Calculated properties

compound; space group; case; functional; result; measured
La2Mo2O9; P1; -; HSE06; calculated bandgap energy 4.15 eV; -
monoclinic Y2ZnNiSe5; Pm, #6; -; r2SCAN+rVV10; volume 24.1 Å³ per atom; -
hexagonal AlGe3N5; P63/mmc, #194; -; r2SCAN; "density ρ 4.76 g/cm3; signed distance to the hull of all other phases (positive above) 196 meV per atom; E_coh per atom 4.65 eV atom⁻¹"; -
triclinic NiCo2F8; P1, #1; -; r2SCAN+U; E_form -2.14 eV atom⁻¹; -
InGaS; P-3m1; -; r2SCAN+rVV10; volume 23.2 Å³ per atom; -
Ti3Nb2Fe7; P-3m1; -; r2SCAN; calculated bandgap energy 0.00 eV; -
hexagonal CoRhBi; P63/mmc, #194; double counting: fixed, bands: r2scan, kelvin: 600; r2SCAN+DMFT at 600 K with a fixed double counting; magnetic-ion share of the DMFT DOS at the gap edge where that share is smaller (0 if gapless or if a wide band sets the gap) 0.00 %; -
tetragonal Mg5SiSb2; I-4m2, #119; -; r2SCAN; "density ρ 3.11 g/cm3; E_coh per atom 2.67 eV atom⁻¹"; -
tetragonal KBaHgSb(201) surface; P4/nmm, #129; -; r2SCAN; surface energy γ 0.37 J m⁻²; -
monoclinic Li10MnO6; Pc, #7; -; r2SCAN+U; E_form -1.98 eV atom⁻¹; -
trigonal K3Ni4Ta3O17; P3m1, #156; -; r2SCAN; "shear modulus 115 GPa; Young's modulus E 286 GPa"; -
monoclinic SrScCoRuAg; Pm, #6; -; r2SCAN; "density ρ 6.22 g/cm3; signed distance to the hull of all other phases (positive above) 58 meV per atom; E_coh per atom 4.22 eV atom⁻¹; electronic DOS g(E_F) 0.70 per eV per atom"; -
monoclinic CrRuTe3; C2/m, #12; -; r2SCAN+rVV10; E_form -0.31 eV atom⁻¹; -
orthorhombic AlGe2N3; Pca21, #29; -; r2SCAN; volume 12.6 Å³ per atom; -
hexagonal GeO2; -; -; r2SCAN; "density ρ 4.25 g/cm3; signed distance to the hull of all other phases (positive above) 58 meV per atom; E_coh per atom 4.95 eV atom⁻¹"; density = 4.2797 g/cm³ (quartz form, X-ray), cohesive energy = 4.9094 eV per atom (hexagonal, 0 K)
Cu2IrO4; P2/m; -; r2SCAN; volume 12.6 Å³ per atom; -